Within GGA-PBE, the Cs₃HBr₂ (11-20) surface (P-6m2) (7.3 Å film) is found to have a distance between the film's outermost nuclei of 5.023 Å and a shortest distance between two atoms of 2.978 Å. A bismuth-for-selenium substitution (site 3 of 3) in ordered MoSe₁.₅Te₀.₅ (P3m1) (under -1.5% of biaxial strain in the (0001) plane, 1 in 12) was studied in PBE+D3(BJ), where its substitution energy equals 2.0 eV. The neutral antimony vacancy (site 2 of 2) in SbNiO₃ (R3) (40-atom cell) was studied in r²SCAN, where its mean outward shift of the defect site's first shell of neighbours equals 0.002 Å and its largest shift of a host atom equals 0.319 Å. Within r²SCAN, the neutral titanium vacancy (next to 2 Ge and 8 Si) in ordered TiGe₀.₅Si₁.₅ (C2) (36-atom cell, from the pure elements) (remark: doubtful: it includes the strain energy of another functional's geometry) is found to have a defect formation energy of 3.8 eV. the A-type yttria (11-20) surface (P-3m1) (11.0 Å film) was studied in HSE06@PBE, where its electron affinity equals 1.3 eV. In experiments on Y2O3 (Ia-3), the electron affinity is 1.84 eV. Within GGA-PBEsol, the neutral vanadium vacancy in TaNbVN₃ (P3) (36-atom cell) is found to have a mean outward shift of the defect site's first shell of neighbours of 0.073 Å and a largest shift of a host atom of 0.079 Å. Within revTPSS, As substituting for Ge (next to 4 Si) in Ge2Si (F222) (under -1% of biaxial strain in the (110) plane ({100} on the underlying cubic axes), 5% As) is found to have a calculated widest gap near the Fermi level of 0.319 eV and a calculated gap between filled and empty levels of 0.000 eV. Within RPBE, ordered ZnS₀.₇₅Se₀.₂₅ (Amm2) is found to have a calculated band gap of 1.8 eV. A (111) thin film of cesium hexachlorogermanate (Cs₂GeCl₆) (about 11 Å thick, with Ag for the outermost Cs) was studied in GGA-PBEsol, where its ionization potential equals 7.2 eV. Al3Sn (I4/mmm) was studied in GGA-PBEsol, where its energy of formation equals 0.1 eV per atom. Y₃NiPd₂Al₃ (P-6) was studied in GGA-PBE, where its density equals 5.846 g/cm³, its mean distance to the nearest neighbour equals 2.743 Å, its lattice constant a equals 7.261 Å, its lattice constant c equals 3.852 Å, its mean distance from Pd to its 9 nearest neighbours equals 2.834 Å and its mean distance from Ni to its 9 nearest neighbours equals 2.834 Å. GaInSb2 (P3m1) was studied in GGA-PBE, where its lattice constant a equals 4.533 Å, its lattice constant c equals 7.476 Å, its density equals 5.343 g/cm³, its mean distance to the nearest neighbour equals 2.745 Å and its shortest distance between two atoms equals 2.704 Å. Within PBE+D3(BJ), the AuIn₄ (001) surface (Ccce) (12.8 Å film) is found to have a work function of 3.9 eV. A two-dimensional crystal of ordered MoS₀.₅Se₁.₅ (Pmn2₁) (2 layers) was studied in r2SCAN+rVV10 (remark: doubtful), where its ionization potential equals 5.7 eV. Within PBE0@PBE, Li₂SbAsO₆ (R3) is found to have a calculated band gap of 5.9 eV. Within r2SCAN+D3(BJ), a (110)-oriented surface of sodium chloride (NaCl) (9.9 Å film) (remark: doubtful: it includes the strain energy of another functional's geometry) is found to have a surface energy of 0.5 J/m². As measured, NaCl (Fm-3m) has a surface energy of 0.3 J/m² (single crystal).